{"formula": "HfTi2N3", "sg": "P4/nmm", "case": "S_N center (next to 6 Ti), substitution level 1/24", "xc": "HSE", "DOS within ~0.4 eV of EF [states/eV per atom]": 0.305}
{"formula": "Mg3Y3AuAgCu", "sg": "P3", "case": "neutral Ag interstitial, 27-atom cell", "xc": "GGA-PBEsol", "DOS within ~0.4 eV of EF [states/eV per atom]": 0.716}
{"formula": "La2RhPtP2", "sg": "P3m1", "case": "neutral Rh_P center (next to 3 Rh), 54-site supercell", "xc": "r2SCAN+SOC", "DOS within ~0.4 eV of EF [states/eV per atom]": 0.443}
{"formula": "Pt5GaAs", "sg": "P4/mmm", "case": "neutral Pt_As center, 28-site supercell", "xc": "GGA-PBEsol", "DOS within ~0.4 eV of EF [states/eV per atom]": 0.505}
{"formula": "La2BiO2", "sg": "I4/mmm", "case": "Sc_La center, substitution level 1/10", "xc": "BLYP", "DOS within ~0.4 eV of EF [states/eV per atom]": 0.181}
{"formula": "MgPd9Zn2", "sg": "P4/mmm", "case": "Hg substituting for Zn, 1 in 8", "xc": "r²SCAN", "DOS within ~0.4 eV of EF [states/eV per atom]": 0.814}
{"formula": "MoPt2Cu", "sg": "P4/mmm", "case": "Re_Mo center, substitution level 1/8", "xc": "r2SCAN+SOC", "DOS within ~0.4 eV of EF [states/eV per atom]": 0.537}
{"formula": "CaHf3N", "sg": "R-3m", "xc": "rMS-RPBEl", "DOS within ~0.4 eV of EF [states/eV per atom]": 0.760}
{"formula": "Hf2Cr3Mn", "sg": "R-3m", "case": "neutral V_Hf center, 24-site supercell", "xc": "r2SCAN+rVV10", "DOS within ~0.4 eV of EF [states/eV per atom]": 0.885}
{"formula": "Ru4Zn2GaGe", "sg": "P4/mmm", "xc": "MS-B86bl", "DOS within ~0.4 eV of EF [states/eV per atom]": 0.990}
{"formula": "InB4N4P", "sg": "R3m", "case": "neutral N_P center, 40-site supercell", "xc": "DFT-LDA", "DOS within ~0.4 eV of EF [states/eV per atom]": 0.134}
{"formula": "Pt2Ni3GeSi3", "sg": "Amm2", "xc": "r²SCAN", "DOS within ~0.4 eV of EF [states/eV per atom]": 0.363}
{"formula": "Ba3Sc2BiO9", "sg": "P-3m1", "case": "neutral Sc-on-Ba antisite (site 1 of 2), 30-atom cell", "xc": "r²SCAN", "DOS within ~0.4 eV of EF [states/eV per atom]": 0.461}
{"formula": "W2Mo8Cr", "sg": "C2/m", "xc": "OFR2", "DOS within ~0.4 eV of EF [states/eV per atom]": 0.645}
{"formula": "ZrTe3", "sg": "P21/m", "xc": "HSEsol", "DOS within ~0.4 eV of EF [states/eV per atom]": 0.217}
{"formula": "La2YGaN", "sg": "P4/mmm", "case": "neutral V_N center, 30-site supercell", "xc": "v2-sregTM", "DOS within ~0.4 eV of EF [states/eV per atom]": 0.671}